Calculated properties

GGA-PBEsol run on In₅P₄Sb (space group Imm2, orthorhombic) (remark: without LO-TO splitting) finished: highest phonon wavenumber at q = 0 (without LO–TO splitting) = 326 cm^-1
EAM (force field) run on PtAuAg₂ (space group R3̄m, rhombohedral) (remark: without LO-TO splitting) finished: highest phonon wavenumber at q = 0 (without LO–TO splitting) = 167 cm^-1
PET-OMat-S (machine-learned potential) run on MgNi₄P₂ (space group R3̄m, rhombohedral) (remark: without LO-TO splitting) finished: highest phonon wavenumber at q = 0 (without LO–TO splitting) = 377 cm^-1
PET-MAD-S 1.6 (machine-learned potential) run on MgY₄In₃ (space group I4/mmm, tetragonal) (remark: without LO-TO splitting) finished: highest phonon wavenumber at q = 0 (without LO–TO splitting) = 216 cm^-1
PET-OMAD-S (machine-learned potential) run on ScHf₂Zr₄ (space group R3̄m, rhombohedral) (remark: without LO-TO splitting) finished: highest phonon wavenumber at q = 0 (without LO–TO splitting) = 158 cm^-1
GGA-PBEsol run on CaPtGe (space group Imm2, orthorhombic) (remark: without LO-TO splitting) finished: highest phonon wavenumber at q = 0 (without LO–TO splitting) = 234 cm^-1
GGA-PBEsol run on Ag4CuIn (space group Amm2) (remark: without LO-TO splitting) finished: highest phonon wavenumber at q = 0 (without LO–TO splitting) = 180 cm^-1
GGA-PBEsol run on Mg4In5Ga (space group P-1) (remark: without LO-TO splitting) finished: highest phonon wavenumber at q = 0 (without LO–TO splitting) = 212 cm^-1